{"formula": "Nb-Ni compound Nb2Ni", "sg": "I4/mcm", "case": "zirconium substituting for niobium, site fraction 1/16", "xc": "mBEEF", "remark": "doubtful: it includes the strain energy of another functional's geometry", "energy of substitution [eV]": -0.13}
{"formula": "Rh-Cu-Al compound Rh4CuAl3", "sg": "Pmmm", "case": "platinum substituting for rhodium (next to 8 Al and 6 Rh), site fraction 1/16", "xc": "HSE06", "energy of substitution [eV]": 0.04}
{"formula": "cobalt distannide", "sg": "I4/mcm", "case": "arsenic substituting for cobalt, site fraction 1/8", "xc": "GGA-PBEsol", "energy of substitution [eV]": 1.83}
{"formula": "zirconium vanadium iodide ZrVI6", "sg": "P-31m", "case": "bromine substituting for iodine, site fraction 1/18", "xc": "r²SCAN", "remark": "not the ground state; doubtful: it includes the strain energy of another functional's geometry", "energy of substitution [eV]": -0.56}
{"formula": "PdIn", "sg": "Pm-3m", "case": "Mn substituting for Pd, 1 in 16", "xc": "LDA", "remark": "doubtful: it includes the strain energy of another functional's geometry", "energy of substitution [eV]": 2.11}
{"formula": "CaZnIn", "sg": "Pnma", "case": "Cd substituting for In, 1 in 8", "xc": "r²SCAN", "energy of substitution [eV]": 0.39}
{"formula": "bismuth tantalate", "sg": "Pnc2", "case": "antimony substituting for bismuth, site fraction 1/4", "xc": "HSE06", "energy of substitution [eV]": 0.27}
{"formula": "Y5Ge3", "sg": "P63/mcm", "case": "Cd substituting for Ge, 1 in 12", "xc": "MACE-MPA-0 (machine-learned potential)", "energy of substitution [eV]": 1.94}
{"formula": "Hf8C3N4", "sg": "C2/m", "case": "Ge substituting for C (site 1 of 2), 1 in 6", "xc": "GGA-PBEsol", "energy of substitution [eV]": 4.09}
{"formula": "In2SnS5", "sg": "P1", "case": "Al substituting for In (site 1 of 2), 1 in 8", "xc": "r²SCAN", "energy of substitution [eV]": -1.22}
{"formula": "MgAg2SiSSe3", "sg": "Cm", "case": "bromine substituting for selenium (site 1 of 2), site fraction 1/12", "xc": "r2SCAN+D3(BJ)-ATM", "remark": "doubtful: it includes the strain energy of another functional's geometry", "energy of substitution [eV]": 0.62}
{"formula": "barium vanadium oxide Ba5V5O14", "sg": "P-3m1", "case": "nitrogen substituting for oxygen (2-fold site), site fraction 1/14", "xc": "LDA", "remark": "doubtful: it includes the strain energy of another functional's geometry", "energy of substitution [eV]": 2.65}